Simulation summary

K2UF6 (space group P-62m), (10-10) surface, 5.7 Å film by HSE06 => electron affinity (EA) 1.39 eV
KAuC2 (space group P4/mmm), (110) surface, 14.9 Å film by HSE12 => electron affinity (EA) 2.67 eV
ZrS2 (zirconium(IV) sulfide), vanadium dopant on a zirconium site in a sheet, 11.1% V doping by HSE06 (remark: doubtful) => electron affinity (EA) 5.58 eV
Ce2N2Se (space group P-3m1, trigonal), (10-11) face, t_film = 6.1 Å by HSE06 => electron affinity (EA) 1.42 eV
GaInSSe (space group P3m1, trigonal), ultrathin sheet, N = 4 layers by LDA (remark: doubtful) => electron affinity (EA) 5.16 eV
beta-SrHN, (110) face, t_film = 10.4 Å by HSEsol => electron affinity (EA) 1.23 eV
PtSe2Br2 (space group C2/m), sheet, 1 layer by r2SCAN+rVV10 => electron affinity (EA) 5.30 eV
YHOSe (space group P21/m, monoclinic), (100) face, t_film = 20.6 Å by r2SCAN+D3(BJ)-ATM => electron affinity (EA) 2.87 eV
AlInSe2 (space group P-1, triclinic), (100) face, t_film = 14.8 Å by PBEsol => electron affinity (EA) 3.91 eV
Ga2BAs2Sb (space group Imm2, orthorhombic), (100) face, t_film = 5.8 Å by LDA => electron affinity (EA) 5.05 eV
Te2As2Se, sheet by LAK => electron affinity (EA) 3.92 eV
InGeO3 (space group P-31m, trigonal), (10-10) face, t_film = 13.9 Å by r²SCAN => electron affinity (EA) 4.08 eV